Calculated properties

PtN2O2 [R-3m], +2.4% uniaxial strain along [1-100]
functional: vdW-DF-cx
calculated lowest direct band-gap energy E_dir: 2.075 eV

B2 TiRu [Pm3̄m, No. 221]
functional: PBEsol+DMFT
largest paramagnetic-state d-shell local moment at long times: 0.007 μB
maximum instantaneous local moment of a d shell: 1.559 μB
quasi-particle mass in units of the bare band mass: 1.114

tetragonal Pd-Ag-Sn compound PdAgSn [P4/nmm, No. 129]
functional: SOGGA
volume: 18.0 Å³ per atom

SrTiH4 [R-3m], at 8 GPa
functional: WC
N(E) within ~0.2 eV of EF: 0.329 states/eV per atom

tetragonal Ag1 Al1 Cu1 In1 Te4 [I4̄, No. 82]
functional: PBEsol
bulk elastic modulus: 51 GPa

RuCo2Ir2ZnGa2 [P4mm]
functional: BEEF-vdW
volume: 13.6 Å³ per atom

Ni3In2 [P-3m1]
functional: PET-OMat-S (machine-learned potential)
remark: without LO-TO splitting
top zone-centre optical mode: 222 cm⁻¹

Ga3NAs2 [I-4m2], +0.8% biaxial strain in the (001) plane
functional: LDA
volume: 18.2 Å³ per atom

monoclinic As1 B2 In1 N1 P1 [Pm, No. 6]
functional: SevenNet-0 (machine-learned potential)
G_VRH: 34.46 GPa
Young's modulus E in the Hill approximation: 93.00 GPa
isotropic Poisson ratio (VRH): 0.349
speed of sound (longitudinal, polycrystalline): 5.448 km s⁻¹
shear sound speed (polycrystalline): 2.621 km s⁻¹
Debye temperature derived from elastic moduli: 362.8 K

rhombohedral Np-Co compound NpCo₂ [R3̄m, No. 166]
functional: PET-OMat-S (machine-learned potential)
remark: doubtful
c44: 37.87 GPa
maximum zone-centre phonon frequency ω_max of the modelled cell: 321.8 cm⁻¹
isotropic Poisson ratio (VRH): 0.359
speed of sound (longitudinal, polycrystalline): 3.587 km s⁻¹
shear sound speed (polycrystalline): 1.683 km s⁻¹
Debye temperature derived from elastic moduli: 235.8 K

tetragonal Ca₂ScPt₇P₃ (calcium scandium platinum phosphide) [I4̄m2, No. 119]
functional: vdW-DF-cx
N(E) within ~0.4 eV of EF: 0.305 states/eV per atom

monoclinic Br1 I2 Pt1 [C2/c, No. 15], -2% biaxial strain in the (001) plane
functional: r2SCAN0
calculated lowest direct band-gap energy E_dir: 1.830 eV